At the PBEsol+DMFT level, MnSe$_{4}$Si (No. 12) (+0.5% (100) biaxial strain) shows a calculated band gap of 0.0 eV.
According to r²SCAN, CdI$_{4}$Ti$_{2}$ (No. 12) (-0.8% (001) biaxial strain) (remark: doubtful: the gap is so narrow that the bands may be crossed or inverted) has a calculated band gap of 0.1 eV.
At the HSE06 level, MgCu4P2 (P42/mnm) shows a calculated band gap of 0.0 eV.
According to WC, AgAuNi$_{6}$ (No. 123) (moments aligned ferromagnetically) has a calculated band gap of 0.0 eV.
According to PBEsol, Co$_{3}$Mn (No. 187) (remark: doubtful) has a calculated band gap of 0.0 eV.
At the vdW-DF3-opt2 level, a freestanding sheet of B$_{3}$GaN$_{2}$P$_{2}$ (+2% in-plane uniaxial strain perpendicular to the shortest lattice vector, other dimensions fixed) shows a calculated band gap of 1.7 eV.
At the HSE06 level, Ca4P2BrCl (I-4) shows a calculated band gap of 2.0 eV.
According to vdW-DF3-opt2, AgCu$_{2}$Ni$_{3}$Sn$_{2}$ (No. 160) has a calculated band gap of 0.0 eV.
According to HSE06, Al$_{2}$As$_{3}$Na$_{2}$ (No. 14) (-2.4% (010) biaxial strain) has a calculated band gap of 1.9 eV.
According to r²SCAN, C$_{4}$MoTi$_{2}$Zr$_{2}$ (No. 8) ((001)-plane biaxial strain: -4.5%, cell clamped out of plane) has a calculated band gap of 0.0 eV.
According to HSE06, C8H6CrSe4 (P-1) has a calculated band gap of 2.4 eV.
According to TASK, BeZn3Te3S (R3m) has a calculated band gap of 2.4 eV.
At the r²SCAN level, Be$_{3}$Cd$_{4}$S$_{6}$Se (No. 160) shows a calculated band gap of 1.9 eV.
At the PBEsol level, AuBiPd$_{5}$ (No. 123) shows a calculated band gap of 0.0 eV.
At the PBEsol level, Sm4SbSe3 (I4/mmm) shows a calculated band gap of 0.0 eV.
At the SCAN0 level, FHHgO (No. 31) shows a calculated band gap of 2.6 eV.
According to HSE06, AgCl$_{3}$K (No. 167) (initial space group R3c) has a calculated band gap of 0.0 eV.
Measurements on Mg0.5Zn0.5O (alloy) find a band gap of 4.5 eV (film). According to WC, MgO$_{2}$Zn (No. 166) has a calculated band gap of 2.6 eV.
According to HISS, Ir$_{2}$Pt$_{7}$ (No. 162) has a calculated band gap of 0.0 eV.
According to HSE06+D3(BJ), WReS2Te2 (P-3m1) has a calculated band gap of 0.0 eV.
At the HSE06 level, TaLi5Zn4 (P4/mmm) shows a calculated band gap of 0.0 eV.
At the HSE06 level, GeSbZr$_{6}$ (No. 200) (cell parameters taken from Nb$_{6}$GeSb) shows a calculated band gap of 0.0 eV.
According to r²SCAN, GaNb$_{2}$O$_{8}$Sc (No. 2) (+4.5% (010) biaxial strain) has a calculated band gap of 3.2 eV.
According to HLE17, BeCd$_{5}$SSe$_{5}$ (No. 156) has a calculated band gap of 1.6 eV.
According to PBE0, Al$_{4}$BGa$_{3}$N$_{8}$ (No. 156) has a calculated band gap of 4.9 eV.
At the HISS level, Co$_{5}$Cu (No. 65) shows a calculated band gap of 0.0 eV.
At the HSE06 level, Al$_{5}$As$_{7}$In$_{3}$P (No. 6) shows a calculated band gap of 1.9 eV.
At the BEEF-vdW level, Al$_{2}$Cd$_{2}$F$_{2}$GeO$_{8}$Si (No. 5) (-2.4% strain applied along the [010] axis) shows a calculated band gap of 2.9 eV.
At the HSE06 level, HgS$_{2}$Te$_{3}$Zn$_{4}$ (No. 8) (-2.25% (001) biaxial strain) shows a calculated band gap of 1.5 eV.
At the DD-RSH-CAM level, O$_{8}$Ti$_{3}$Zr (No. 6) (+2.4% strain applied along the [010] axis) shows a calculated band gap of 5.2 eV.
At the rVV10 level, C17H22B10 (P-1) (at 6 GPa) (remark: doubtful: the cell isn't fully relaxed) shows a calculated band gap of 1.5 eV.
According to PBEsol, rutile tungsten(IV) oxide (under 4.5 GPa) has a calculated band gap of 0.0 eV.